| Crystal | System | Method | Remark | Magnitude of the electrostatic potential drop across a lone α-In2Se3-type In2S3 layer on this lattice [V] | C11 component of the monolayer's 2D stiffness tensor [N/m] | C12 component of the monolayer's 2D stiffness tensor [N/m] |
|---|---|---|---|---|---|---|
| a bilayer of α-In2Se3-type In2S3 (fourfold side down) on α-In2Se3-type In2S3 (fourfold side up) sliding from AcBbA BcCaB to AcBbA CaAbC stacking | at +2% biaxial strain, sites lettered from the bottom, anions in capitals | r2SCAN+rVV10 | not checked against measurements | 1.599 | 76.2 | 30.0 |